BaSrBiNbO6 [I-4]
functional: SevenNet-0+D3(BJ) (machine-learned potential)
volume: 15.4 Å³/atom

PtCu4 [Immm]
functional: r2SCAN
volume: 12.3 Å³/atom